{"formula": "amorphous indium-zinc oxide (1:3 In:Zn)", "case": "Zn atom (bonded to 4 O; 2.40 Å from the defect) at interstitial H (charge +1; as a hydroxyl; nearest metals Zn at 2.4 Å, Zn at 2.4 Å, Zn at 2.5 Å, Zn at 2.5 Å and In at 3.0 Å)", "xc": "r²SCAN", "remark": "not checked against measurements; a learned potential made the glass; includes a lasting rearrangement of the glass; without the cell's charged background, about 0.2 eV higher per unit of positive charge; with the core hole its sign may differ", "Zn 1s binding energy shift without final-state effects, relative to the Zn average in the defect-free film [eV]": -0.19, "change in the atom's initial-state Zn 1s binding energy on introducing the defect [eV]": -0.07}
{"formula": "amorphous In-Zn oxide (In:Zn = 2:1)", "case": "Zn atom (bonded to 5 O; to 4 O without the defect; 2.40 Å from the defect) at interstitial H (charge -1; as a hydroxyl; nearest metals Zn at 2.4 Å, In at 2.5 Å, Zn at 2.8 Å, Zn at 2.8 Å and Zn at 2.9 Å)", "xc": "r²SCAN", "remark": "not checked against measurements; a learned potential made the glass; it may ionize in a larger cell; metals trap two of the electrons, and in HSE06 such forms are almost never as stable as charge +1; includes a lasting rearrangement of the glass; without the cell's charged background, about 0.2 eV higher per unit of positive charge; with the core hole its sign may differ", "Zn 1s binding energy shift without final-state effects, relative to the Zn average in the defect-free film [eV]": 0.12, "change in the atom's initial-state Zn 1s binding energy on introducing the defect [eV]": -0.13}
{"formula": "amorphous In-Ga-Zn oxide (In:Ga:Zn = 3:1:2)", "case": "Zn atom (bonded to 4 O; 3.74 Å from the defect) at an O vacancy with one H 2.1 Å away (charge -1; as H on metal; the missing O was bonded to 3 In; the metals nearest to the vacant site are In at 1.8 Å, In at 2.1 Å, In at 2.5 Å, In at 3.7 Å and In at 3.7 Å)", "xc": "r²SCAN", "remark": "not checked against measurements; a learned potential made the glass; the structure isn't a minimum in HSE06; it may ionize in a larger cell; metals trap two of the electrons, and in HSE06 such forms are almost never as stable as charge +1; without the cell's charged background, about 0.2 eV higher per unit of positive charge; with the core hole its sign may differ", "Zn 1s binding energy shift without final-state effects, relative to the Zn average in the defect-free film [eV]": 0.05, "change in the atom's initial-state Zn 1s binding energy on introducing the defect [eV]": -0.16}
{"formula": "a-In–Ga–Zn–O with cation ratio In:Ga:Zn = 1:1:4", "case": "Zn atom (bonded to 4 O; 3.08 Å from the defect) at interstitial H (charge -1; as H on metal; nearest metals Zn at 1.6 Å, Zn at 1.7 Å, In at 2.9 Å, In at 2.9 Å and Zn at 3.0 Å)", "xc": "r²SCAN", "remark": "not checked against measurements; a learned potential made the glass; usually not the lowest form at this charge; without the cell's charged background, about 0.2 eV higher per unit of positive charge; with the core hole its sign may differ", "Zn 1s binding energy shift without final-state effects, relative to the Zn average in the defect-free film [eV]": -0.06, "change in the atom's initial-state Zn 1s binding energy on introducing the defect [eV]": 0.03}
{"formula": "amorphous gallium-zinc oxide (1:5 Ga:Zn)", "case": "Zn atom (bonded to 4 O; 3.37 Å from the defect) at an O vacancy holding one H (charge -1; as H on metal; the missing O was bonded to 4 Zn; nearest metals Zn at 1.6 Å, Zn at 1.8 Å, Zn at 1.8 Å, Zn at 2.5 Å and Zn at 3.4 Å)", "xc": "r²SCAN", "remark": "not checked against measurements; a learned potential made the glass; metals trap two of the electrons, and in HSE06 such forms are almost never as stable as charge +1; without the cell's charged background, about 0.2 eV higher per unit of positive charge; with the core hole its sign may differ", "Zn 1s binding energy shift without final-state effects, relative to the Zn average in the defect-free film [eV]": -0.63, "change in the atom's initial-state Zn 1s binding energy on introducing the defect [eV]": -0.49}
{"formula": "amorphous indium-zinc oxide (1:5 In:Zn)", "case": "Zn atom (bonded to 3 O and 1 H; to 5 O without the defect; 1.76 Å from the defect) at an O vacancy holding one H (charge -1; as H on metal; the missing O was bonded to 1 In and 3 Zn; nearest metals Zn at 1.8 Å, Zn at 2.0 Å, Zn at 2.2 Å, In at 2.7 Å and Zn at 3.0 Å)", "xc": "r²SCAN", "remark": "not checked against measurements; a learned potential made the glass; it may ionize in a larger cell; metals trap two of the electrons, and in HSE06 such forms are almost never as stable as charge +1; includes a lasting rearrangement of the glass; without the cell's charged background, about 0.2 eV higher per unit of positive charge; with the core hole its sign may differ", "Zn 1s binding energy shift without final-state effects, relative to the Zn average in the defect-free film [eV]": 1.05, "change in the atom's initial-state Zn 1s binding energy on introducing the defect [eV]": 1.10}
{"formula": "amorphous gallium-zinc oxide (1:2 Ga:Zn)", "case": "Zn atom (with a share of the trapped electrons; neighbours O at 2.02, 2.12 and 2.18 Å; nearest metal Ga at 2.40 Å; 1.76 Å from the defect) at an O vacancy holding one H (charge -1; as H on metal; the missing O was bonded to 2 Ga and 1 Zn; nearest metals Zn at 1.8 Å, Ga at 1.9 Å, Ga at 2.1 Å, Zn at 2.7 Å and Ga at 3.4 Å)", "xc": "r²SCAN", "remark": "not checked against measurements; a learned potential made the glass; metals trap two of the electrons, and in HSE06 such forms are almost never as stable as charge +1; without the cell's charged background, about 0.2 eV higher per unit of positive charge; with the core hole its sign may differ", "Zn 1s binding energy shift without final-state effects, relative to the Zn average in the defect-free film [eV]": 0.77, "change in the atom's initial-state Zn 1s binding energy on introducing the defect [eV]": 0.41}
{"formula": "a-In–Ga–Zn–O with cation ratio In:Ga:Zn = 2:1:3", "case": "Zn atom (bonded to 4 O; 2.87 Å from the defect) at an O vacancy holding one H (charge -1; as H on metal; the missing O was bonded to 2 In and 2 Zn; nearest metals Zn at 1.5 Å, In at 1.7 Å, Zn at 2.1 Å, In at 2.5 Å and In at 3.5 Å)", "xc": "r²SCAN", "remark": "not checked against measurements; a learned potential made the glass; it may ionize in a larger cell; metals trap two of the electrons, and in HSE06 such forms are almost never as stable as charge +1; without the cell's charged background, about 0.2 eV higher per unit of positive charge; with the core hole its sign may differ", "Zn 1s binding energy shift without final-state effects, relative to the Zn average in the defect-free film [eV]": -0.17, "change in the atom's initial-state Zn 1s binding energy on introducing the defect [eV]": 0.01}
{"formula": "amorphous gallium-zinc oxide (1:1 Ga:Zn)", "case": "Zn atom (bonded to 4 O; 3.04 Å from the defect) at an O vacancy with one H 2.2 Å away (charge -1; as H on metal; the missing O was bonded to 2 Ga and 2 Zn; the metals nearest to the vacant site are Ga at 1.4 Å, Ga at 1.6 Å, Zn at 2.1 Å, Zn at 2.6 Å and Zn at 2.7 Å)", "xc": "r²SCAN", "remark": "not checked against measurements; a learned potential made the glass; metals trap two of the electrons; without the cell's charged background, about 0.2 eV higher per unit of positive charge; with the core hole its sign may differ", "Zn 1s binding energy shift without final-state effects, relative to the Zn average in the defect-free film [eV]": -0.09, "change in the atom's initial-state Zn 1s binding energy on introducing the defect [eV]": 0.24}
{"formula": "amorphous indium-zinc oxide (1:1 In:Zn)", "case": "Zn atom (bonded to 4 O; 2.73 Å from the defect) at an O vacancy (charge +2; the missing O was bonded to 2 In and 2 Zn; nearest metals In at 2.1 Å, In at 2.2 Å, Zn at 2.4 Å, Zn at 2.7 Å and Zn at 3.3 Å)", "xc": "r²SCAN", "remark": "not checked against measurements; a learned potential made the glass; without the cell's charged background, about 0.2 eV higher per unit of positive charge; with the core hole its sign may differ", "Zn 1s binding energy shift without final-state effects, relative to the Zn average in the defect-free film [eV]": 0.60, "change in the atom's initial-state Zn 1s binding energy on introducing the defect [eV]": 0.46}
{"formula": "amorphous indium-zinc oxide (1:2 In:Zn)", "case": "Zn atom (with a share of the trapped electrons; neighbours O at 2.01, 2.04 and 2.04 Å; nearest metal Zn at 2.45 Å; 1.74 Å from the defect) at an O vacancy holding one H (charge -1; as H on metal; the missing O was bonded to 4 Zn; nearest metals Zn at 1.7 Å, Zn at 1.7 Å, Zn at 1.9 Å, Zn at 2.3 Å and Zn at 3.2 Å)", "xc": "r²SCAN", "remark": "not checked against measurements; a learned potential made the glass; it may ionize in a larger cell; metals trap two of the electrons, and in HSE06 such forms are almost never as stable as charge +1; without the cell's charged background, about 0.2 eV higher per unit of positive charge; with the core hole its sign may differ", "Zn 1s binding energy shift without final-state effects, relative to the Zn average in the defect-free film [eV]": 0.78, "change in the atom's initial-state Zn 1s binding energy on introducing the defect [eV]": 0.69}
{"formula": "amorphous gallium-zinc oxide (2:1 Ga:Zn)", "case": "Zn atom (bonded to 4 O; 2.52 Å from the defect) at interstitial H (charge -1; as a hydroxyl; nearest metals Ga at 2.3 Å, Zn at 2.5 Å, Ga at 2.7 Å, Zn at 2.8 Å and Ga at 2.9 Å)", "xc": "r²SCAN", "remark": "not checked against measurements; a learned potential made the glass; metals trap two of the electrons; without the cell's charged background, about 0.2 eV higher per unit of positive charge; with the core hole its sign may differ", "Zn 1s binding energy shift without final-state effects, relative to the Zn average in the defect-free film [eV]": -0.04, "change in the atom's initial-state Zn 1s binding energy on introducing the defect [eV]": 0.29}